DFT results

H2* dissociation to 2 H* on the Ru(10-15) surface covered with 2.4 EtCp per nm², 1.69 nm² cell / harmonic transition-state theory on r2SCAN+rVV10//rev-vdW-DF2 (remark: the same calculation in rev-vdW-DF2 missed its lab check on clean surfaces' barriers; it may split as it lands) / base-10 logarithm of the forward reaction rate constant in s⁻¹ at 200 °C: 13.0 / base-10 logarithm of the forward reaction rate constant in s⁻¹ at 300 °C: 13.1 / base-10 logarithm of the forward reaction rate constant in s⁻¹ at 400 °C: 13.1
splitting of surface-bound N2H4 into 2 surface-bound NH2 fragments on molybdenum(110) with a pre-existing fluorine coverage of 10.7 atoms per nm², 1.12 nm² cell / harmonic transition-state theory on RPBE//rev-vdW-DF2 (remark: the layer has a lower arrangement that the search missed) / base-10 logarithm of the forward reaction rate constant in s⁻¹ at 200 °C: 5.1 / base-10 logarithm of the forward reaction rate constant in s⁻¹ at 300 °C: 6.6 / base-10 logarithm of the forward reaction rate constant in s⁻¹ at 400 °C: 7.7 / log10 of the site-normalized backward rate constant in s⁻¹ at unit coverages, 300 °C: -10.0